Simulation summary

With r²SCAN on HSE06 geometries, we obtain for a pair made of a Ga vacancy defect and Fe replacing Ga (VGa–FeGa) in hexagonal gallium(III) nitride (charge -2, spin 3, about C1 symmetry, nucleus: Ga with 4 N at 1.90 to 1.96 Å, 3.17 Å from the atom with the most spin) a ⁶⁹Ga quadrupole coupling constant of -16.1 MHz and an atomic spin population (Voronoi partitioning) of 0.004 electrons.